Relaxed structures from a DFT study of the reaction SiHCl3* → SiCl3* + H* on Si-terminated TaSi2(10-12) precovered with 7.9 Cl per nm²

They can include metastable forms and reference structures, such as a clean host or a free molecule. Learned potentials proposed many of the starting structures, and made any amorphous part.

A slab (Cl12Si60Ta27), relaxed in rev-vdW-DF2 with the first 45 atoms held:
99
Lattice="14.3049 0 0 -4.6427 10.6756 0 0 0 25" pbc="T T F"
Si 10.787 1.638 6
Si 6.519 2.264 6.038
Si -0.298 5.197 6
Si 9.74 5.822 6.038
Si 2.923 8.755 6
Si -1.344 9.381 6.038
Si 13.721 0.529 6.488
Si 2.636 4.087 6.488
Si 5.857 7.646 6.488
Ta 8.317 0.564 6.88
Si 4.068 1.101 6.86
Ta 11.538 4.123 6.88
Si 7.289 4.66 6.86
Ta 0.454 7.681 6.88
Si 10.509 8.218 6.86
Ta 0.257 3.004 7.31
Ta 3.478 6.563 7.31
Ta 6.698 10.121 7.31
Ta 1.67 0.107 7.74
Ta 4.891 3.665 7.74
Ta 8.112 7.224 7.74
Si 9.069 3.049 7.759
Si -2.015 6.607 7.759
Si 1.205 10.166 7.759
Si 12.182 1.921 8.132
Si 1.098 5.48 8.132
Si 4.319 9.038 8.132
Si 6.761 2.045 8.581
Si 2.493 2.671 8.62
Si 9.981 5.604 8.581
Si 5.714 6.229 8.62
Si -1.103 9.162 8.581
Si 8.935 9.788 8.62
Si 9.695 0.936 9.069
Si -1.389 4.494 9.069
Si 1.831 8.053 9.069
Si 0.042 1.508 9.442
Si 3.263 5.067 9.442
Si 6.483 8.625 9.442
Ta 4.291 0.971 9.461
Ta 7.512 4.53 9.461
Ta 10.733 8.088 9.461
Ta 10.536 3.411 9.891
Ta -0.548 6.97 9.891
Ta 2.672 10.528 9.891
Ta 11.951 0.493 10.342
Si 5.056 3.44 10.322
Ta 0.859 4.075 10.272
Ta 4.095 7.638 10.298
Si -2.813 10.573 10.325
Si 8.275 7.024 10.381
Si 8.18 2.286 10.681
Si 11.411 5.844 10.674
Si 0.331 9.447 10.679
Si 5.995 6.014 11.124
Si 1.712 6.605 11.119
Si 4.903 10.173 11.128
Si 2.678 2.441 11.215
Si 9.181 9.567 11.233
Si 12.743 3.048 11.327
Si 8.877 4.934 11.578
Si -2.214 8.491 11.729
Si 5.688 1.35 11.768
Ta 0.296 1.416 12.007
Ta 3.545 4.941 12.041
Ta 6.665 8.507 12.03
Si 10.313 2.013 12.068
Si -0.625 5.398 12.127
Si 2.482 9.057 12.153
Ta 3.354 0.226 12.387
Ta 6.543 3.756 12.418
Ta 9.726 7.31 12.547
Ta 7.999 0.874 12.82
Ta 0.09 7.994 12.778
Si 1.17 3.849 12.915
Ta 11.06 4.527 12.855
Si 4.273 7.448 12.906
Si 11.675 0.367 13.039
Si -3.621 9.944 13.247
Si 4.126 2.722 13.255
Si -2.098 6.735 13.411
Si 1.898 6.326 13.535
Si 8.823 3.299 13.57
Si 5.848 5.835 13.655
Si 1.037 10.267 13.71
Si 4.913 9.677 13.767
Cl 7.98 8.189 14.096
Si 13.32 1.644 14.217
Cl 2.97 1.412 14.693
Cl 9.765 5.857 14.719
Cl 5.73 2.847 14.787
Cl 12.232 3.522 14.859
Cl -0.991 7.44 15.129
Cl 8.735 1.856 15.216
Cl -3.541 9.364 15.267
Cl 5.825 6.077 15.736
Cl 5.25 9.453 15.827
Cl 1.254 10.231 15.803
Cl 13.657 1.17 16.209
